Computed values

ZrNi$_6$Al in No. 123; r2SCAN meta-GGA; modulus of rigidity (G) 88.8 GPa; Young's modulus 231 GPa; Poisson's ratio 0.30; ρ 8.23 g/cc; K 195 GPa; universal anisotropy index A^U 0.82
BaCu2SnSeS3 in P1; r2SCAN+rVV10; modulus of rigidity (G) 19.2 GPa; Young's modulus 50.0 GPa; Poisson's ratio 0.30; ρ 4.78 g/cc; K 38.5 GPa; universal anisotropy index A^U 0.86
SnTaV$_2$O$_8$ in No. 65; r2SCAN+U; modulus of rigidity (G) 114 GPa; Young's modulus 295 GPa; Poisson's ratio 0.29; ρ 6.66 g/cc; K 232 GPa; universal anisotropy index A^U 1.2
Pd$_4$AgAu$_4$ in No. 139; r2SCAN meta-GGA; modulus of rigidity (G) 40.2 GPa; Young's modulus 111 GPa; Poisson's ratio 0.39; ρ 15 g/cc; K 162 GPa; universal anisotropy index A^U 1.4
cubic potassium chlorate(VII) in No. 216; r2SCAN meta-GGA; modulus of rigidity (G) 9.0 GPa; Young's modulus 23.2 GPa; Poisson's ratio 0.29; ρ 2.22 g/cc; K 18.0 GPa; universal anisotropy index A^U 0.20; vs measured: density 2.177 g/cm³ (cubic, 613 K, X-ray density, X-ray powder diffraction); KClO4 (Pnma): bulk modulus 19.3 GPa
MoSbO$_5$ in No. 14; r2SCAN+U; modulus of rigidity (G) 68.2 GPa; Young's modulus 166 GPa; Poisson's ratio 0.22; ρ 5.64 g/cc; K 96.7 GPa; universal anisotropy index A^U 0.60
SrHfGe$_2$O$_7$ in No. 5; r2SCAN meta-GGA; modulus of rigidity (G) 55.2 GPa; Young's modulus 144 GPa; Poisson's ratio 0.30; ρ 5.73 g/cc; K 116 GPa; universal anisotropy index A^U 1.3
alpha-ZrNI in Pmmn; r2SCAN+rVV10; modulus of rigidity (G) 28.2 GPa; Young's modulus 69.1 GPa; Poisson's ratio 0.22; ρ 5.30 g/cc; K 30.1 GPa; universal anisotropy index A^U 5.2; vs measured: density 5.31 g/cm³ (FeOCl type, X-ray density, X-ray powder diffraction)
perovskite lanthanum lutetium oxide; r2SCAN meta-GGA; modulus of rigidity (G) 74.7 GPa; Young's modulus 193 GPa; Poisson's ratio 0.29; ρ 8.21 g/cc; K 154 GPa; universal anisotropy index A^U 0.04
Ca$_4$Sb$_2$Te in No. 122; r2SCAN+rVV10; modulus of rigidity (G) 26.7 GPa; Young's modulus 66.2 GPa; Poisson's ratio 0.24; ρ 4.20 g/cc; K 42.4 GPa; universal anisotropy index A^U 0.17
BiZrGe2O8 in I-4m2; r2SCAN meta-GGA; modulus of rigidity (G) 71.7 GPa; Young's modulus 189 GPa; Poisson's ratio 0.32; ρ 6.36 g/cc; K 173 GPa; universal anisotropy index A^U 1.4
NaFe$_2$(HPO$_4$)(PO$_4$) in No. 2; r2SCAN+U; modulus of rigidity (G) 14.1 GPa; Young's modulus 37.8 GPa; Poisson's ratio 0.34; ρ 2.94 g/cc; K 35.4 GPa; universal anisotropy index A^U 1.8